First-principles data

the gas-phase dissociative ionization e⁻ + TeOBr → TeBr⁺ + O + 2 e⁻ was studied in CCSD(T)//ωB97X-D3(BJ) (remark: not checked against measurements), where its thermochemical threshold energy at 0 K equals 12.23 eV.
Zr7As4 (space group C2/m) (r2SCAN-relaxed structure, b < c < a) was studied in HSE06 + Boltzmann transport with a constant mean free path (remark: the same calculation in r2SCAN missed its lab check; so anisotropic that a polycrystal's value can lie far from the mean), where its apparent carrier density from the size of the mean Hall coefficient at 295 K equals 1.89 ×10²² cm⁻³ and its Hall mobility at 295 K per nm of mean free path equals 1.13 cm²/(V s).
Within rev-vdW-DF2, one Nb atom on free-standing monolayer 1H-NbS2 with one S vacancy in the upper face (where it lands from above, in a periodic sheet of 47 atoms) is found to have a work function (on the atom's side) of 5.61 eV.
An O atom (bonded to 3 In; to 4 In without the defect; 2.96 Å from the defect) at interstitial H (charge -1; as a hydroxyl; nearest metals In at 2.6 Å, In at 2.6 Å, Ga at 2.6 Å, In at 3.0 Å and In at 3.1 Å) in amorphous In-Ga-Zn oxide (In:Ga:Zn = 2:1:1) was studied in r2SCAN (remark: such values missed their lab check; a learned potential made the glass; it may ionize in a larger cell; metals trap two of the electrons, and in HSE06 such forms are almost never as stable as charge +1; includes a lasting rearrangement of the glass), where its quadrupole coupling C_Q of ¹⁷O equals 4.59 MHz and its field-gradient asymmetry η equals 0.06.
N on O's site in amorphous In-Ga oxide (In:Ga = 1:2) (at an O site originally bonded to Ga at 1.87 Å, Ga at 1.88 Å, Ga at 2.04 Å) was studied in DD-PBE0 (remark: a learned potential made the glass; not checked against measurements, and a related check on crystals missed; a single hole may be bound too weakly; one site in one model), where its effective correlation energy U equals -0.01 eV.
the reaction PH2(OH)(g) → PH(OH)(g) + H(g) was studied in r2SCAN-D4//ωB97X-D3(BJ) (remark: not checked against measurements), where its bond dissociation energy at 0 K equals 3.10 eV.
Within r2SCAN, an extra Zn atom in amorphous SiO2 of ordinary density, built by bond switching (charge +2, mean over cells' lowest sites) (remark: the glass is a bond-switching model) is found to have a Bader charge of Zn of 1.42 e and a net spin moment of 0 μB.
an adlayer of WCp on Si-terminated tetragonal WSi2(112) (cell cross-section 1.66 nm^2) was studied in rev-vdW-DF2 (remark: not checked against measurements; the surface itself rearranges; at best metastable in rev-vdW-DF2; a forced packing, past saturation), where its mean formation energy per adsorbate (5.4 per nm², against W(s), CH4(g) and H2(g)) equals 6.76 eV.
BCl3 adsorbed on α-cristobalite SiO2(101) with 4.9 Si-CH3 per nm² (coverage 0.61 per nm², intact) was studied in rev-vdW-DF2//r2SCAN+rVV10 (remark: not checked against measurements), where its adsorption energy (negative if bound) equals -0.23 eV.
Within PBE0-D3(BJ), the gas-phase reaction Al(CH3CH(CH2)CH3)2(CH2CHCH2) → Al(CH3CH(CH2)CH3)2 + CH2CHCH2 (remark: not checked against measurements) is found to have a reaction enthalpy at 298 K of 275.5 kJ/mol and a reaction entropy at 298 K and 1 bar of 184 J/(mol K).
the gas-phase dissociative ionization e⁻ + RuOI2 → RuOI + I⁺ + 2 e⁻ was studied in PBE0-D3(BJ)//ωB97X-D3(BJ) (remark: not checked against measurements; includes a large, rough spin-orbit shift; a ground state's spin is unsure), where its thermochemical threshold energy at 0 K equals 12.78 eV.
Within PBEsol on rescaled r2SCAN geometries, a free-standing 0.48 nm diameter [100] nanowire of RuAl (ruthenium aluminide) (space group Pm-3m) (4-atom Al2Ru2 repeat unit, axial transport at 300 K) (remark: not checked against measurements) is found to have a ballistic conductance of 3.93 G₀, a ballistic conductance per cross-sectional area of 1.72 ×10¹⁵ S/m², a ratio to the bulk's ballistic conductance per area of 1.34 and a ratio to the bulk's conductivity (at the same constant relaxation time) of 1.13.
one N atom replacing one O atom in amorphous In-Ga-Zn oxide (In:Ga:Zn atomic ratio 5:1:6) (O site with Zn–O bonds of 2.02 and 2.24 Å and In–O bonds of 2.14 and 2.36 Å before substitution) was studied in HSE06 (remark: a learned potential made the glass; not checked against measurements, and a related check on crystals missed; a single hole may be bound too weakly; one site in one model), where its effective correlation energy U equals -0.54 eV.
An In atom (bonded to 5 O; 2.07 Å from the defect) at an O vacancy (charge +2; the missing O was bonded to 1 In and 3 Zn; nearest metals Zn at 1.9 Å, In at 2.1 Å, Zn at 2.2 Å, Zn at 3.1 Å and Zn at 3.2 Å) in amorphous In-Zn-O with In:Zn = 1:1 was studied in r2SCAN (remark: such values missed their lab check, which had only other elements; a learned potential made the glass), where its quadrupole coupling C_Q of ¹¹⁵In equals -320 MHz and its field-gradient asymmetry η equals 0.17.
Within ωB97X-D3(BJ), gaseous Re(O)H (name: hydridooxorhenium) (remark: a ground state's spin is unsure) is found to have a zero-point energy of 0.235 eV.
A free-standing 0.81 nm diameter [111] nanowire of AlIr (space group Pm-3m) (20-atom Al10Ir10 repeat unit, axial transport at 300 K) was studied in PBEsol + non-self-consistent spin-orbit coupling on rescaled r2SCAN geometries (remark: not checked against measurements), where its ballistic conductance equals 2.86 G₀, its ballistic conductance per cross-sectional area equals 0.430 ×10¹⁵ S/m², its ratio to the bulk's ballistic conductance per area equals 1.38 and its ratio to the bulk's conductivity (at the same constant relaxation time) equals 0.414.
Within RPBE//rev-vdW-DF2, the reaction O2* → 2 O* on Rh(111) (remark: not checked against measurements) is found to have a reaction energy (each species adsorbed separately) of -2.58 eV.
Within r2SCAN + Boltzmann transport, rock-salt TiC (space group Fm-3m) (remark: this method missed its lab check) is found to have an electron mean free path at 295 K, as ρλ over the phonon-limited resistivity of 20.3 nm and a current-weighted electron mean free path at 295 K of 23.5 nm.
the contact between the (0001) faces of hexagonal close-packed titanium and hexagonal close-packed ruthenium (energetically preferred of 3 small samples, layers given bottom to top with 13 and 16 surface cells, strained no more than 1.1%, upper close-packed rows at 14° to the lower, approx. 50% of atoms randomly exchanged between the two atomic layers at the interface) was studied in r2SCAN (remark: this method missed its lab check; the mixing is imposed, and needn't be stable), where its work of adhesion (between the lower Ti and the upper Ru, including the energy of unmixing) equals 5.93 J/m².
the aqueous reaction HCl + Ge(OH)3(OGeF2(OH)) → GeF2Cl(OH) + Ge(OH)4 (undissociated molecules at 1 mol/L in pure water, no explicit solvent) was studied in LC-ωPBE-D3(BJ)/SMD//B3LYP-D4 (remark: checked against only a few measurements), where its Gibbs energy of reaction at 25 °C equals -21.1 kJ/mol.
gaseous HfOF2 (name: difluorooxohafnium) was studied in ωB97X-D3(BJ), where its harmonic wavenumber (mode 1 of 6 in ascending order) equals 84 cm-1, its harmonic wavenumber (mode 2 of 6 in ascending order) equals 172 cm-1, its harmonic wavenumber (mode 3 of 6 in ascending order) equals 233 cm-1, its harmonic wavenumber (mode 4 of 6 in ascending order) equals 615 cm-1, its harmonic wavenumber (mode 5 of 6 in ascending order) equals 615 cm-1 and its harmonic wavenumber (mode 6 of 6 in ascending order) equals 955 cm-1.
Within ωB97X-D3(BJ), gaseous AuMe(PH3) (name: methyl(phosphine)gold) is found to have a zero-point energy of 1.730 eV.
Al solute at the Σ5(210)[001] STGB in fcc Ir (replacing Ir at the most compressed boundary site, coverage of one solute atom per 0.83 nm²) was studied in r2SCAN (remark: this method missed its lab check), where its segregation energy from a substitutional site in bulk Ir (negative if bound) equals -0.03 eV.
Within scalar-relativistic PBE0, an isolated pair of neutral Cr and Rh atoms (lowest electronic state found, classical scattering by the repulsive part of the potential, by centre-of-mass energy) (remark: not checked against measurements) is found to have a momentum-transfer cross section (at 100 eV) of 3.65 Å², a momentum-transfer cross section (at 300 eV) of 2.37 Å², a momentum-transfer cross section (at 1000 eV) of 1.36 Å² and a momentum-transfer cross section (at 3000 eV) of 0.716 Å².